Simulation summary

MGGAC run on chalcopyrite CdSiAs2 [I-42d], Se substituting for Si, 1 in 10 finished: computed largest Eg near the Fermi energy = 0.852 eV, computed E_gap (HOMO-LUMO) = 0.852 eV; vs measured: undoped CdSiAs2 (chalcopyrite, I-42d): band gap = 1.55 eV (at Γ)
HSE06 hybrid DFT run on Nb2FeGa3 [P63/mmc] (remark: doubtful: it includes the strain energy of another functional's geometry) finished: heat of formation = -0.30 eV atom⁻¹
MVS run on Pt2CuAl [#123] finished: density of electronic states g(E) within roughly 0.4 eV on either side of the Fermi level = 0.203 states/eV per atom
HSE06 hybrid DFT run on palmierite-type Sr3V2O8, H at the O position (H_{O}) (2-fold site), site fraction 1/16 finished: total spin moment ms of the cell = 1 μ_B, maximum local spin moment = 0.902 μ_B
AM05 run on YZnRhGe2 [#119] finished: density of electronic states g(E) within roughly 0.2 eV on either side of the Fermi level = 0.394 states/eV per atom
DFT (PBEsol) run on CaAuAl [#129] finished: density of electronic states g(E) within roughly 0.4 eV on either side of the Fermi level = 0.463 states/eV per atom
WC run on Ti3MoSi4 [#36], (1 1 0) surface plane, 11.7 Å thick film (remark: doubtful: it includes the strain energy of another functional's geometry) finished: surface formation energy = 2.35 J m-2
MACE-MPA-0 (machine-learned potential) run on TaMoS3Se [#156], neutral vacant Mo site (Va_{Mo}) (next to 3 S and 3 Se), 36-atom simulation cell, with respect to the elemental phases (remark: doubtful: it includes the strain energy of another functional's geometry) finished: formation enthalpy = 4.32 eV
DFT (PBEsol) run on Ba2SiO2S2 [#11] finished: atomic volume = 21.3 Å^3/atom
DFT-LDA run on Cr5B2P [#69] finished: density of electronic states g(E) within roughly 0.4 eV on either side of the Fermi level = 1.023 states/eV per atom
DFT (PBEsol) run on YScPd [#62], (0 0 1) surface plane, 16.6 Å thick film finished: computed VBM–CBM gap = 0.00 eV
r2SCAN meta-GGA run on HfZrO [#156] finished: density of electronic states g(E) within roughly 0.4 eV on either side of the Fermi level = 0.260 states/eV per atom, Hill shear modulus = 107.7 GPa, VRH Young's modulus = 269.3 GPa, C11 = 328.1 GPa, C12 = 98.27 GPa, C13 = 115.3 GPa